DFT results

KLaTi₂O₆ (space group Amm2, No. 38), +3.6% shear deformation between [001] and [100]
functional: HSE06 hybrid DFT
computed direct band gap: 3.948 eV

Li2ScYS4 (space group C2/m)
functional: DFT (PBE)
formation energy from the elements: -1.83 eV atom⁻¹

Ta₂NbPAs₂ (space group Pm, No. 6)
functional: r2SCAN meta-GGA
remark: doubtful: it includes the strain energy of another functional's geometry
formation energy from the elements: -0.29 eV atom⁻¹

SnSi₅Ge₆ (space group P4̄m2, No. 115)
functional: GFN1-xTB (tight binding)
mean atomic volume: 23.8 Å³ per atom

Al₂NP (space group P3m1, No. 156), +1.5% biaxial strain parallel to (0001)
functional: DFT (PBE)
strain perpendicular to the (0001) plane: -0.733 %

PtNiSi (space group F-43m), -3% biaxial strain in the (110) plane
functional: DFT (PBE)
DOS within ~0.2 eV of E_F: 0.451 states/eV per atom
average Fermi velocity: 6.099 10⁵ m/s

CdZnIn₄O₈ (space group F4̄3m, No. 216), +1.5% axial strain along [001] at fixed cross-section
functional: HSE06@PBE
computed band gap: 2.50 eV

MnPtTe₂ (space group Pmma, No. 51), uniaxial strain ∥ [100]: +1%
functional: r2SCAN meta-GGA
remark: doubtful: it relaxed to a cell whose proportions differ from the given one's by over 8%
mean atomic volume: 22.9 Å³ per atom

Si₃C₂Ge (space group P3m1, No. 156), at p = 1.5 GPa
functional: PET-MAD-S 1.6 (machine-learned potential)
mean atomic volume: 12.9 Å³ per atom

NiO (space group P4/nmm)
functional: LDA+U
net magnetic moment μ: 0.89 μB/atom

Ti₂Sn₂WSe₁₀, free-standing 2D crystal
functional: r2SCAN meta-GGA
DOS within ~0.2 eV of E_F: 0.342 states/eV per atom

barium oxide (space group P4/nmm, No. 129), constrained to the PbO lattice
functional: rev-vdW-DF2
remark: doubtful
direction-averaged hole mass m_h (harmonic mean): 1.523 m_0